Simulation summary

When Nb2PtRh5 in P4/mmm (large pair separation) is calculated with AM05 (remark: doubtful: it includes the strain energy of another functional's geometry), the interaction energy of the pair (negative for attraction) is 0.081 eV.

When NaGa5S9 in P1 (large pair separation) is calculated with LDA (remark: doubtful: it includes the strain energy of another functional's geometry), the interaction energy of the pair (negative for attraction) is 0.920 eV.